DFT results

We ran rVV10 on orthorhombic Fe2OTeCl2 (space group Pmmn, orthorhombic) (1 GPa) and found that its magnetic moment per atom is 1.1 μB per atom.
We ran r²SCAN on V2TaNbO8 (space group Pnc2) (at 12 GPa) and found that its magnetic moment per atom is 0.3 μB per atom.
When trigonal Ge6SiC (space group P3m1, trigonal) is calculated with GFN1-xTB (tight binding), the N(E) within ~0.2 eV of E_F is 0.128 states/eV per atom.
We ran GGA-PBEsol on trigonal InAl5B2N8 (space group P3m1, trigonal) and found that its hole eff. mass (directional harmonic avg.) is 0.932 m₀.